Computed values

formula  symmetry  method  bulk elastic modulus [GPa]
BeCd3Se2Te2  Pmm2  SG4  51
MnFe3PdNi5  Pmm2  MACE-MPA-0 (machine-learned potential)  166